Computed values

## Al2Ga2SiO8 [C2/m], +0.8% axial strain in the [100] direction
PET-OMat-S (machine-learned potential) results
volume: 10.2 Å³ per atom

## TiCoAgAl [P4mm], -1.2% biaxial strain in the (001) plane
MACE-MPA-0 (machine-learned potential) results
lowest zone-center optical phonon frequency (negative if imaginary): 94.83 cm-1

## ordered W0.5Mo0.5N [P3m1]
PET-MAD-S 1.6 (machine-learned potential) results
formation enthalpy: -0.40 eV atom⁻¹

## Ge3N4 (germanium nitride) [P31c]
HSE06@PBE results
calculated energy gap: 3.71 eV